Computed values

Q: What does HSEsol give for trigonal Pt2Ni3Pb4 in #156 (under 3 GPa pressure)?
A: The calculated band gap is 0.00 eV.

Task: estimate the SCAN result for monoclinic Ta2NbPO10 in #8 (remark: doubtful: it includes the strain energy of another functional's geometry).
Answer: formation energy -2.72 eV per atom

Q: What does GLLB-SC give for A-type Y2O3 in P-3m1 (-3% uniaxial strain along [11-20], other dimensions held)?
A: The hole mass (harmonic mean over directions) is 1.075 m_e.

Task: estimate the rSCAN result for tetragonal ordered AlP0.75Sb0.25 in #115.
Answer: calculated smallest direct gap 1.165 eV